{"formula": "Ti5MoFe6 intermetallic", "sg": "Immm, no. 71", "xc": "SevenNet-l3i5 (machine-learned potential)", "Hill-averaged shear modulus G_H [GPa]": 46.79, "VRH-averaged elastic modulus E [GPa]": 129.4, "Poisson's ratio (Voigt–Reuss–Hill average)": 0.383, "longitudinal acoustic velocity (polycrystalline average) [km/s]": 5.860, "shear sound speed (polycrystalline) [km/s]": 2.556, "Debye temperature (elastic) [K]": 365.9}